compound & system & functional & remark & result \\
\hline
amorphous HfO$_2$ surface with an OH density of 6.7 nm⁻² & reaction O-H* + HfCl4 → O-HfCl3* + HCl at a full inhibitor layer of butanethiol (bound by BuSH + OH* → C4H9S* + H2O; 3.3 per nm²), less one molecule per cell,, 1.19 nm² cell, gas at 10 Pa & transition-state theory on ωB97M-V//r2SCAN+rVV10 & not checked against measurements; an unconfirmed saddle; one patch of a glass that a learned potential made; with estimated vibrations & E$_a$(from adsorbed state, 250 °C) in the Arrhenius rate law 0.89 eV; log10 of the surface reaction rate constant relative to the adsorbed state, k in s⁻¹, T = 250 °C 4.5; lg(k$_{rev}$/s⁻¹), T = 250 °C 8.6; log10 of the reactive sticking coefficient at 250 °C 0.0 \\
bare W(110) & reaction HfCl4 → HfCl3* + Cl* at a full inhibitor layer of acetic acid (bound by AcOH → C2H3O2* + ½ H2; 7.4 per nm²), 1.48 nm² cell, gas at 10 Pa & transition-state theory on rev-vdW-DF2//r2SCAN+rVV10 & not checked against measurements; from a constrained structure, not a true saddle; the inhibitors move aside, over an unknown barrier; the top may be a constrained point on the way into the layer; with estimated vibrations & E$_a$(from adsorbed state, 250 °C) in the Arrhenius rate law 1.83 eV; log10 of the surface reaction rate constant relative to the adsorbed state, k in s⁻¹, T = 250 °C -4.5; lg(k$_{rev}$/s⁻¹), T = 250 °C 8.4; lg(r$_f$ / s⁻¹) per site, reverse reaction excluded, T = 250 °C -11.5 \\
amorphous SiO$_2$ surface with an OH density of 4.1 nm⁻² & reaction [C4H9O3P]H* + RuO4 → [C4H9O3P]ORuO2(OH)* at a full inhibitor layer of butylphosphonic acid (bound by BuPO3H2 + OH* → PC4H10O3* + H2O; 3.4 per nm²), less one molecule per cell,, 1.45 nm² cell, gas at 10 Pa & transition-state theory on r2SCAN+rVV10 & not checked against measurements; one patch of a glass that a learned potential made; the slab has a lower form; with estimated vibrations & E$_a$(from adsorbed state, 250 °C) in the Arrhenius rate law 1.06 eV; lg(A/s⁻¹) for the forward reaction of the adsorbed reactant, T = 250 °C 12.0; log10 of the surface reaction rate constant relative to the adsorbed state, k in s⁻¹, T = 250 °C 1.8; lg(k$_{rev}$/s⁻¹), T = 250 °C -4.0; log10 of the reactive sticking coefficient at 250 °C -8.5 \\
H-passivated Si(100)-2×1 with each dimer atom bonded to one H & reaction Si-H* + Ru(C6H6)(chd) → Si-Ru(C6H6)(chd·H)* (Ru(C6H6)(chd) = (benzene)(1,3-cyclohexadiene)ruthenium), 1.18 nm² cell, gas at 10 Pa & transition-state theory on rev-vdW-DF2//r2SCAN+rVV10 & this method missed its lab check on sticking probabilities; a lower path may exist; with estimated vibrations & E$_a$(from adsorbed state, 250 °C) in the Arrhenius rate law 1.35 eV; log10 of the surface reaction rate constant relative to the adsorbed state, k in s⁻¹, T = 250 °C -0.6; lg(k$_{rev}$/s⁻¹), T = 250 °C 1.7; lg(r$_f$ / s⁻¹) per site, reverse reaction excluded, T = 250 °C -9.4 \\
NH$_2$/NH-terminated amorphous Si$_3$N$_4$ (4.3 NH$_2$/nm², 4.3 NH/nm²) & reaction [C4H10O3Si]H* + HfCl4 → [C4H10O3Si]HfCl3* + HCl at a full inhibitor layer of butyltrihydroxysilane (bound by Si(nBu)(OH)3 + NH2* → SiC4H11O3* + NH3; 3.4 per nm²), 1.16 nm² cell, gas at 10 Pa & transition-state theory on ωB97M-V//r2SCAN+rVV10 & not checked against measurements; from a constrained structure, not a true saddle; its edge-sharing tetrahedra may be unusually reactive; one patch of a glass that a learned potential made; the slab has a lower form; the top may be a constrained point on the way into the layer; with estimated vibrations & E$_a$(from adsorbed state, 250 °C) in the Arrhenius rate law 0.93 eV; log10 of the surface reaction rate constant relative to the adsorbed state, k in s⁻¹, T = 250 °C 5.4; log10 of the reactive sticking coefficient at 250 °C -0.4 \\
bare TiN(100) & reaction BuCCH → C6H9* + H* (by C-H scission, on the surface's metal atoms; BuCCH = 1-hexyne), 1.16 nm² cell, gas at 10 Pa & transition-state theory on r2SCAN+rVV10 & this method missed its lab check on sticking probabilities & E$_a$(from adsorbed state, 250 °C) in the Arrhenius rate law 1.10 eV; lg(A/s⁻¹) for the forward reaction of the adsorbed reactant, T = 250 °C 14.1; log10 of the surface reaction rate constant relative to the adsorbed state, k in s⁻¹, T = 250 °C 3.5; lg(k$_{rev}$/s⁻¹), T = 250 °C 6.9; log10 of the reactive sticking coefficient at 250 °C -4.4 \\
bare ruthenium(0001) & reaction Ru(acac)2(CO)2 → Ru(acac)2(CO)* + CO* (Ru(acac)2(CO)2 = bis(acetylacetonato)dicarbonylruthenium) at a full inhibitor layer of aniline (bound by aniline → C6H6N* + ½ H2; 1.9 per nm²), 1.57 nm² cell, gas at 10 Pa & transition-state theory on optB88-vdW//r2SCAN+rVV10 & not checked against measurements; with estimated vibrations & E$_a$(from adsorbed state, 250 °C) in the Arrhenius rate law 0.23 eV; log10 of the surface reaction rate constant relative to the adsorbed state, k in s⁻¹, T = 250 °C 10.9; lg(k$_{rev}$/s⁻¹), T = 250 °C 10.0; lg(r$_f$ / s⁻¹) per site, reverse reaction excluded, T = 250 °C 4.1 \\
bare copper(111) & reaction Ru(tmm)(CO)3 → Ru(CO)3* + tmm* (Ru(tmm)(CO)3 = tricarbonyl(trimethylenemethane)ruthenium) at a full inhibitor layer of butylphosphonic acid (bound by BuPO3H2 → PC4H10O3* + ½ H2; 5.4 per nm²), 1.48 nm² cell, gas at 10 Pa & transition-state theory on optB88-vdW//r2SCAN+rVV10 & not checked against measurements; a surface atom is drawn up, over an unknown barrier; from a constrained structure, not a true saddle; its electronic state is in doubt; with estimated vibrations & E$_a$(from adsorbed state, 250 °C) in the Arrhenius rate law 2.95 eV; log10 of the surface reaction rate constant relative to the adsorbed state, k in s⁻¹, T = 250 °C -15.1; log10 of the reactive sticking coefficient at 250 °C -29.0 \\
amorphous Ta$_2$O$_5$ surface with an OH density of 4.7 nm⁻² & reaction O-H* + MoO2Br2 → O-MoO2Br* + HBr, 1.27 nm² cell, gas at 10 Pa & transition-state theory on r2SCAN+rVV10 & this method missed its lab check on sticking probabilities; a lower path may exist; includes a surface proton's move; one patch of a glass that a learned potential made; the slab has a lower form; with estimated vibrations & E$_a$(from adsorbed state, 250 °C) in the Arrhenius rate law 0.60 eV; lg(A/s⁻¹) for the forward reaction of the adsorbed reactant, T = 250 °C 13.5; log10 of the surface reaction rate constant relative to the adsorbed state, k in s⁻¹, T = 250 °C 7.7 \\
amorphous Al$_2$O$_3$ surface with an OH density of 7.2 nm⁻² & reaction O-H* + Ru(cymene)(chd) → O-Ru(cymene)(chd·H)* (Ru(cymene)(chd) = (1,3-cyclohexadiene)(p-cymene)ruthenium), 1.11 nm² cell, gas at 10 Pa & transition-state theory on rev-vdW-DF2//r2SCAN+rVV10 & this method missed its lab check on sticking probabilities; a lower path may exist; crowded by its periodic images; includes a surface proton's move; one patch of a glass that a learned potential made; the saddle may be that of another motion; the slab has a lower form & E$_a$(from adsorbed state, 250 °C) in the Arrhenius rate law 1.01 eV; log10 of the surface reaction rate constant relative to the adsorbed state, k in s⁻¹, T = 250 °C 1.8; lg(r$_f$ / s⁻¹) per site, reverse reaction excluded, T = 250 °C -3.3 \\
bare C54-TiSi2(001) & reaction MoO2Cl2 → MoOCl2* + O* at a full inhibitor layer of pyridine (bound by pyridine → C5H4N* + H*; 3.8 per nm²), 1.57 nm² cell, gas at 10 Pa & transition-state theory on rev-vdW-DF2//r2SCAN+rVV10 & not checked against measurements; a lower path may exist; from a constrained structure, not a true saddle; the adsorbed precursor is ionized, so this holds only at about one per cell; the rate leaves out the wait in a deeper state, so may be far too fast; the slab has a lower form; the top may be a constrained point on the way into the layer; with estimated vibrations & E$_a$(from adsorbed state, 400 °C) in the Arrhenius rate law 0.29 eV; log10 of the surface reaction rate constant relative to the adsorbed state, k in s⁻¹, T = 400 °C 10.0; lg(r$_f$ / s⁻¹) per site, reverse reaction excluded, T = 400 °C 4.0 \\
bare molybdenum(110) & reaction GaMe3 → GaMe2* + Me* (GaMe3 = trimethylgallium) at a full inhibitor layer of butanethiol (bound by BuSH → C4H9S* + ½ H2; 5.9 per nm²), less one molecule per cell,, 1.54 nm² cell, gas at 10 Pa & transition-state theory on rev-vdW-DF2//r2SCAN+rVV10 & not checked against measurements; from a constrained structure, not a true saddle; the top may be a constrained point on the way into the layer; with estimated vibrations & E$_a$(from adsorbed state, 250 °C) in the Arrhenius rate law 0.79 eV; log10 of the surface reaction rate constant relative to the adsorbed state, k in s⁻¹, T = 250 °C 4.4; lg(k$_{rev}$/s⁻¹), T = 250 °C 3.4; lg(r$_f$ / s⁻¹) per site, reverse reaction excluded, T = 250 °C -5.0 \\
bare Co(0001) & reaction Ru(EtCp)2 → C14H17Ru* + H* (by C-H scission; Ru(EtCp)2 = bis(ethylcyclopentadienyl)ruthenium) at a full inhibitor layer of butanethiol (bound by BuSH → C4H9S* + ½ H2; 6.1 per nm²), less one molecule per cell,, 1.47 nm² cell, gas at 10 Pa & transition-state theory on rev-vdW-DF2//r2SCAN+rVV10 & not checked against measurements; an unconfirmed saddle; with estimated vibrations & E$_a$(from adsorbed state, 250 °C) in the Arrhenius rate law 1.50 eV; log10 of the surface reaction rate constant relative to the adsorbed state, k in s⁻¹, T = 250 °C -1.3; lg(k$_{rev}$/s⁻¹), T = 250 °C 10.2; log10 of the reactive sticking coefficient at 250 °C -15.9 \\
native copper oxide modeled as Cu$_2$O(100) with 5.6 bridging OH nm⁻² & reaction Ru(tmm)(CO)3 → Ru(tmm)(CO)2* + CO (Ru(tmm)(CO)3 = tricarbonyl(trimethylenemethane)ruthenium) at a full inhibitor layer of butylphosphonic acid (bound by BuPO3H2 + OH* → PC4H10O3* + H2O; 5.6 per nm²), less one molecule per cell,, 1.43 nm² cell, gas at 10 Pa & transition-state theory on HSE06-D3(BJ)//r2SCAN+rVV10 & not checked against measurements; a structure isn't fully relaxed; a surface atom is drawn up, over an unknown barrier; from a constrained structure, not a true saddle; the reference layer relaxed to a lower form; with estimated vibrations & E$_a$(from adsorbed state, 250 °C) in the Arrhenius rate law 4.22 eV; log10 of the surface reaction rate constant relative to the adsorbed state, k in s⁻¹, T = 250 °C -28.3; log10 of the reactive sticking coefficient at 250 °C -41.1 \\
AlN(0001) with three NH$_2$ and one NH$_3$ per four surface Al atoms & reaction RuCpEt(CO)2 → Ru(C5H5)Et(CO)* + CO (RuCpEt(CO)2 = dicarbonyl(cyclopentadienyl)(ethyl)ruthenium), 1.00 nm² cell, gas at 10 Pa & transition-state theory on optB88-vdW//r2SCAN+rVV10 & r2SCAN+rVV10 missed its lab check on sticking probabilities; a lower path may exist; the polar slab has an unscreened field & E$_a$(from adsorbed state, 250 °C) in the Arrhenius rate law 2.05 eV; log10 of the surface reaction rate constant relative to the adsorbed state, k in s⁻¹, T = 250 °C -5.9; lg(k$_{rev}$/s⁻¹), T = 250 °C 7.6; log10 of the reactive sticking coefficient at 250 °C -17.5 \\